First-principles data

A Zn atom (bonded to 5 O; 3.88 Å from the defect) at an O vacancy holding one H (charge -1; as H on metal; the missing O was bonded to 1 In, 1 Ga and 2 Zn; nearest metals Ga at 1.7 Å, Zn at 2.0 Å, Zn at 2.4 Å, In at 3.1 Å and Ga at 3.2 Å) in amorphous InGaZnO4 was studied in HSE06 on r²SCAN geometries (remark: such values missed their lab check; a learned potential made the glass; it may ionize in a larger cell; metals trap two of the electrons, and in HSE06 such forms are almost never as stable as charge +1), where its quadrupole coupling C_Q of ⁶⁷Zn equals 8.5 MHz. a free-standing α-Al2O3(11-20) slab (corundum, R-3c) with 3 cation layers (indexed on a 4.8 × 4.8 × 13.0 Å cell, bare) was studied in LDA on r²SCAN+rVV10 geometries (remark: not checked against measurements; it may have no barrier to the lower form; only metastable), where its surface energy (mean of both faces) equals 2.37 J/m², its energy relative to the bulk α (corundum, R-3c) phase equals 876.9 meV per cation and its magnitude of the difference between its faces' vacuum levels equals 0.00 eV.